According to r2SCAN+rVV10, Cs4AgCl5 [Amm2] has a magnetic moment of 0.00 μB/atom. At the DFT-PBE level, zirconium diarsenide [No. 62] shows a formation energy of -0.86 eV atom⁻¹. According to r2SCAN+U, Co3VO6 [No. 146] has a density ρ of 5.57 g/cm³ and a formation energy ΔE_cp relative to the most competing phases of 99 meV per atom. According to DFT-r2SCAN, B2 NiGa [Pm-3m] has a calculated bandgap energy of 0.00 eV. According to DFT-r2SCAN, Ar4K2Te [No. 187] has a density ρ of 2.27 g/cm³ and a cohesive energy of 0.93 eV atom⁻¹. At the DFT-r2SCAN level, Na2CdSiS4 [No. 31] shows a formation energy of -1.06 eV atom⁻¹. At the DFT-r2SCAN level, Ta2FeSi2 [No. 71] shows a formation energy of -0.54 eV atom⁻¹. According to DFT-r2SCAN, PaAu2 [P6/mmm] has a bulk modulus B_0 of 138 GPa. According to DFT-PBE, double perovskite Ba2NdMoO6 [No. 87] has a density ρ of 6.40 g/cm³, a formation energy ΔE_cp relative to the most competing phases of 9 meV per atom and a DOS at E_F of 0.37 per eV per atom. At the an optimally tuned hybrid (PBE-based, with a spin-orbit correction) level, LiYTe2 [No. 166] shows a calculated E_g,dir − E_g,fund (OT hybrid functional) of 1.28 eV. At the HSEsol level, Cu2GeN2 [I-42d] shows a formation energy of 0.11 eV atom⁻¹. At the DFT-r2SCAN level, IrGe [No. 198] shows a modulus of rigidity of 41.1 GPa and an elastic modulus of 111 GPa. At the r2SCAN+rVV10 level, K2LiFeI6 [P21/c] shows a calculated bandgap energy of 0.88 eV. At the DFT-PBE level, Rb4Au7Sn2 [No. 166] shows a density ρ of 7.88 g/cm³, a cohesive energy of 2.72 eV atom⁻¹ and a DOS at E_F of 0.29 per eV per atom. According to DFT-r2SCAN, Fe2CoPt [No. 123] has a formation energy of -0.20 eV atom⁻¹. At the DFT-r2SCAN level, Mn2C [No. 58] shows a magnetic moment of 1.77 μB/atom.